DFT results

## (001)-oriented Br1 Cd1 S2 Sb1 surface (C2/m, No. 12), Br-terminated, with Cd beneath, from the bulk band edges
HSE06 results
conduction band minimum below the vacuum level: 5.00 eV

## anatase TiO2 (I41/amd), interstitial Al
DD-RSH-CAM results
free-to-bound emission linewidth at 300 K (hole capture in charge state +2): 0.78 eV

## 1:2 ordered perovskite Ba3MgTa2O9, K_Ba, 2d site at (1/3, 2/3, 0.34)
r2SCAN with HSE06 band edges results
remark: further charges may be stable
full width at half maximum of the emission band at 300 K for electron capture at charge 0: 0.68 eV

## Ga1 S1 (R-3m, No. 166), V_S
r2SCAN+rVV10 with HSE06 band edges results
number of unpaired electrons per defect of charge 0: 0.00
number of unpaired electrons per defect of charge -1: 1
number of unpaired electrons per defect of charge -2: 0.00

## Cd1 Ga4 P4 S1 (R3m, No. 160), Co_Ga, lattice site 3a (0 0 0.2), growth environment most favourable for its incorporation
r2SCAN with HSE06 band edges results
remark: further charges may be stable
energy of formation for net charge +1 with the electron chemical potential at the VBM: 1.64 eV
energy of formation for net charge 0 with the electron chemical potential at the VBM: 1.90 eV
energy of formation for net charge -1 with the electron chemical potential at the VBM: 2.15 eV
energy of formation for net charge -2 with the electron chemical potential at the VBM: 4.02 eV
energy of formation for net charge -3 with the electron chemical potential at the VBM: 6.76 eV
energy of formation for net charge -4 with the electron chemical potential at the VBM: 9.67 eV

## ferroelectric orthorhombic HfO2, V_O-H_i associate
r2SCAN results
Eb (isolated defects minus complex) for (V_O–H_i)^+3 formed from V_O^+2 + H_i^+1: -0.14 eV
Eb (isolated defects minus complex) for (V_O–H_i)^-1 formed from V_O^0 + H_i^-1: 0.76 eV
Eb (isolated defects minus complex) for (V_O–H_i)^-3 formed from V_O^-2 + H_i^-1: 0.56 eV

## Mo9 O26 (P2/c, No. 13)
r2SCAN results
dNN(Mo–O): 1.70 Å

## (110)-oriented α-CdP2 surface, Cd-terminated, with CdP2 beneath
r2SCAN results
surface energy γ: 0.61 J m⁻²

## (01-11)-oriented Pd1 Te2 surface (P-3m1, No. 164), Te-terminated, with Pd beneath
r2SCAN+rVV10 results
Te surface-atom displacement along the outward normal, referenced to the slab center: -0.20 Å

## orthorhombic AgGaS2, Sr_Ag
HSE06 results
(+1/0) donor level above the valence band: 2.35 eV
(+1/0) donor level below the conduction band: 0.03 eV

## (110)-oriented Al1 La3 O1 surface (Pm-3m, No. 221), LaAlO-terminated, with 2 La beneath and, on the other side, terminated by 2 La, with LaAlO beneath
r2SCAN+rVV10 results
mean specific surface energy: 1.29 J m⁻²
tensile surface stress averaged over both faces and all in-plane directions: 1.3 N/m

## trigonal Sm2O2(CN2) (No. 164), Mg incorporated on the Sm sublattice
r2SCAN with HSE06 band edges results
remark: further charges may be stable
number of unpaired non-4f electrons (q = 0): 1
number of unpaired non-4f electrons (q = -1): 0.00

## O3 Pd1 Se1 (C2/m, No. 12), Cu_i
HSE06 results
remark: further charges may be stable
(+1/0) donor level above the valence band: 1.82 eV
(+1/0) donor level below the conduction band: 0.37 eV

## Ge1 Mn1 Se4 (P2/m, No. 10)
r2SCAN+rVV10 results
calculated band gap: 0.00 eV

## Ni1 Sn3 Sr1 (I4mm, No. 107), dilute-limit S incorporation
r2SCAN results
remark: it replaces Sn
solution energy referenced to the solute chemical potential at saturation: 1.89 eV
misfit volume ΔV: -2.8 Å³ per solute atom

## (001)-oriented B1 K3 P2 surface (C2/c, No. 15), K-terminated, with P beneath, from the bulk band edges
HSE06 results
E_vac − E_VBM: 2.63 eV

## O6 Ru1 Sr2 Y1 (P21/c, No. 14), neutral V_Sr, Sr-rich growth conditions
r2SCAN results
formation energy E_f: 8.21 eV

## Cu2 S2 Se1 Si1 (Imm2, No. 44), N_S
r2SCAN with HSE06 band edges results
remark: further charges may be stable
number of unpaired electrons per defect of charge 0: 1
number of unpaired electrons per defect of charge -1: 0.00

## LaYTe3 (Cmcm), Mg on Y's site, in the growth that favours it most
r2SCAN+rVV10 with HSE06 band edges results
midgap formation energy: 0.38 eV

## Sr2MgGe2O7 (P-421m)
r2SCAN with HSE06 band edges results
remark: only lower bounds
p-type pinning energy E_pin(p) − E_VBM: 1.98 eV
EC − EF at the n-type dopability limit: 0.41 eV

## walstromite (BaCa2Si3O9), (100) facet, O-terminated, with O and O beneath
r2SCAN results
surface energy γ: 0.67 J m⁻²

## (112)-oriented Au1 Ba2 Cu3 Sb4 surface (P-4m2, No. 115), CuSb-terminated, with Ba2CuAuSb2 beneath
r2SCAN results
Sb surface-atom displacement along the outward normal, referenced to the slab center: 0.10 Å
Cu surface-atom displacement along the outward normal, referenced to the slab center: -0.55 Å

## (111)-oriented C15b Laves phase CaMgNi4 surface, Ca-terminated, with 3 Ni beneath
r2SCAN results
workfunction: 2.18 eV

## Pt3Ge0.75Al0.25 (I4/mcm, No. 140), configurationally random alloy
r2SCAN results
remark: The cell didn't keep the structure that is given, since the atoms of one kind of site moved 0.17 Å together, so its values are those of a distorted form
mean atomic volume: 15.2 A^3/atom

## AlN (Fm-3m), Al on N's site, in the growth that favours it most
r2SCAN with HSE06 band edges results
remark: further charges may be stable
midgap formation energy: 13.08 eV

## (10-10)-oriented Ag4 Ba1 Mg6 surface (P-6m2, No. 187), Ba-terminated, with Mg beneath
r2SCAN results
workfunction: 2.33 eV

## BaGeF6 (R-3m), (01-12) surface, ending in F over 2 F, from the bulk band edges
r2SCAN results
E_vac − E_VBM: 9.40 eV

## (001)-oriented F1 H1 Hg1 O1 surface (P212121, No. 19), OHF-terminated, with Hg beneath
r2SCAN results
O surface-atom displacement along the outward normal, referenced to the slab center: -0.13 Å
F surface-atom displacement along the outward normal, referenced to the slab center: 0.07 Å
H surface-atom displacement along the outward normal, referenced to the slab center: -0.02 Å

## Ba1 H2 S2 (P-3m1, No. 164)
r2SCAN+rVV10 results
dNN(H–S): 1.34 Å
dNN(Ba–S): 3.18 Å

## (100)-oriented N4 P2 Sn1 surface (Cmm2, No. 35), terminated by a half-occupied layer of Sn4N4, with 4 P beneath, from the bulk band edges
r2SCAN results
conduction band minimum below the vacuum level: 2.40 eV

## (100)-oriented Gd1 P5 surface (P21/m, No. 11), terminated by a half-occupied layer of Gd, with 3 P, 2 P, 2 P, 3 P, 2 Gd and 3 P beneath, from the bulk band edges
HSE06 results
conduction band minimum below the vacuum level: 3.92 eV

## Mg3In (P63/mmc), (10-10) surface, ending in 2 Mg over MgIn
r2SCAN results
workfunction: 3.72 eV